{"formula": "NaZnAsO4", "sg": "#82", "case": "uniaxial [100] strain of +2%, laterally clamped", "xc": "DFT (r2SCAN)", "elastic strain energy [meV per atom]": 1.278, "axial stress under uniaxial loading (tensile positive) [GPa]": 1.425}